Crystal & Theory & Remark & Hole barrier [eV] \\
\hline
W$_{3}$Ti gate on amorphous ZrO$_{2}$ & r2SCAN with HSE06 band edges & a learned potential made the glass; doubtful & 4.06 \\
Fe gate on amorphous HfO$_{2}$ & r2SCAN with HSE06 band edges & a learned potential made the glass; doubtful & 3.72 \\
PbSi$_{3}$ gate on amorphous ZrO$_{2}$ & r2SCAN with HSE06 band edges & a learned potential made the glass; doubtful & 3.90 \\
Ca$_{3}$W gate on amorphous HfSiO$_{4}$ & r2SCAN with HSE06 band edges & a learned potential made the glass; doubtful & 5.25 \\
Pm-3m ZrRu(111) on P4/nmm Bi2OS2(001) & r2SCAN+rVV10 with HSE06 band edges & this method failed a lab check: a barrier's change between two metals on one substrate & 0.893 \\
Bi$_{3}$Cu gate on amorphous HfO$_{2}$ & r2SCAN with HSE06 band edges & a learned potential made the glass; doubtful & 3.40 \\
W$_{3}$Nb gate on amorphous SiO$_{2}$ & r2SCAN with HSE06 band edges & a learned potential made the glass; doubtful & 5.05 \\
Ru$_{3}$Tl gate on amorphous ZrO$_{2}$ & r2SCAN with HSE06 band edges & a learned potential made the glass; doubtful & 3.64 \\
Pt3Ta on amorphous ZrO2 & r2SCAN with HSE06 band edges & a learned potential made the glass; doubtful & 3.33 \\
amorphous B$_{0.8}$Ba$_{0.2}$O$_{1.02}$N$_{0.25}$/4H-SiC gate stack & r2SCAN with hybrid band edges & a learned potential made the glass & 1.68 \\
Pm-3m PdCu3(100) on Fm-3m PbS(100) & r2SCAN+rVV10 with HSE06 band edges & this method failed a lab check: a barrier's change between two metals on one substrate & 0.476 \\
W3Tc on amorphous ZrO2 & r2SCAN with HSE06 band edges & a learned potential made the glass; doubtful & 3.85 \\